DFT results

1. C49 ZrSi$_{2}$, (001) plane strained biaxially by -2%: r2SCAN meta-GGA DOS within ~0.2 eV of E$_{F}$ 0.191 states/eV per atom, ΔE vs. the undeformed cell 10.96 meV/atom, average in-plane normal stress (+ tensile, − compressive) -5.485 GPa
2. Al3B2As4Sb (space group R3m): r2SCAN meta-GGA DOS within ~0.2 eV of E$_{F}$ 0.050 states/eV per atom
3. YTe (space group P4/nmm): HISS DOS within ~0.2 eV of E$_{F}$ 0.423 states/eV per atom, Fermi-surface average of v$_{F}$ 6.326 10⁵ m/s
4. BaRuN (space group P4$_{2}$/mmc, No. 131): optB86b-vdW DOS within ~0.2 eV of E$_{F}$ 0.487 states/eV per atom